Formula & Space group & System & Method & Remark & Result & observed \\
\hline
Cu$_{4}$MgSn & F$\bar{4}$3m & - & r²SCAN & - & total magnetic moment per atom 0.00 Bohr magnetons per atom & - \\
Fe$_{3}$Pd$_{4}$ & C2/m & (31$\bar{1}$) slab & RPBE & - & RPBE ΔE$_{ads}$(*O) 0.105 eV & - \\
Hf3As2 & Pnma & interstitial He & r²SCAN & in a cell of 40 atoms & binding energy E$_{b}$ of one inserted He atom -2.39 eV; relaxation volume Ω$_{rel}$ of an interstitial helium atom 4.6 Å^3 & - \\
Ag$_{6}$Li$_{3}$Mg & P2$_{1}$/m & - & r²SCAN & - & mass density 7.03 g cm⁻³; ΔE vs. competing phases 14 meV atom⁻¹; cohesive energy E$_{c}$ 2.51 eV/atom; DOS at the Fermi level 0.28 per eV per atom & - \\
Mg$_{3}$NiO$_{4}$ & Pm$\bar{3}$m & - & r2SCAN+U & - & lowest zone-center optical phonon frequency 226 cm-1 & - \\
AlSb (aluminum antimonide) & - & - & r²SCAN & - & ΔH$_{f}$ -0.27 eV/atom & formation enthalpy = -50.2 kJ/mol, or -0.26 eV/atom \\
Co$_{8}$Ni$_{23}$Pd & P4/mmm & - & r²SCAN & - & mass density 9.28 g cm⁻³; ΔE vs. competing phases 38 meV atom⁻¹; cohesive energy E$_{c}$ 4.63 eV/atom; DOS at the Fermi level 0.97 per eV per atom & - \\
γ′-Co$_{3}$Ti & - & - & GGA-PBEsol & the magnetic order is undecided & largest local moment 0.25 μB; magnetisation μ$_{0M}$ 0.17 T; magnitude of the spin polarization at the Fermi level 33 %; energy gain of the FM state over the most stable alternative spin configuration 1 meV per magnetic atom & - \\
O$_{7}$Si$_{2}$Ti$_{2}$ & C2/m & - & r2SCAN+U & - & V/N 11.1 Å³/atom & - \\
BiGe$_{3}$Te$_{6}$ & P2$_{1}$/m & - & r2SCAN+rVV10 & - & mass density 6.67 g cm⁻³; ΔE vs. competing phases 112 meV atom⁻¹; cohesive energy E$_{c}$ 2.99 eV/atom; DOS at the Fermi level 0.25 per eV per atom & - \\
CsAlO$_{2}$ (cesium aluminate) & Fd$\bar{3}$m & - & HSE06+D3 & - & total magnetic moment per atom 0.00 Bohr magnetons per atom & - \\
ordered ZnTe$_{0.2}$Se$_{0.8}$ & I$\bar{4}$m2 & - & r2SCAN+rVV10 & - & shear elastic modulus 29 GPa; modulus of elasticity in tension 75 GPa & - \\